{"formula": "K6NiBr8", "sg": "#225", "xc": "r2SCAN+U+rVV10", "effective density of valence states at 300 K [per cm³]": 6.5e+20, "distance to the next valence band of its spin [eV]": 0.00, "distance to the valence top of the other spin [eV]": 0.18}